Simulation summary

Compound	Case	Functional	Remark	EFS − E(site⁰) − E(HF, gas) [eV]
regular Si-Ge bond near the interface of SiO2 on Ge(001)	0.2 Å into the amorphous SiO2 from interface 2, total charge 0, reaction: Si-Ge + HF → Si-F + H-Ge	HISS	one path at one site in one model; an end point may not be fully relaxed; not checked against measurements	-0.49